DFT results

- 3R-InSe, Ge(Se) center, Wyckoff 3a site, 3-fold coordinated by In, mean neighbour distance 2.65 Å: DD-RSH-CAM minimum Ge–In interatomic distance in charge state 0 2.58 angstrom, Ge off-site displacement, q = 0 0.19 angstrom, minimum Ge–In interatomic distance in charge state -1 2.60 angstrom, Ge off-site displacement, q = -1 0.21 angstrom, minimum Ge–In interatomic distance in charge state -2 2.62 angstrom, Ge off-site displacement, q = -2 0.54 angstrom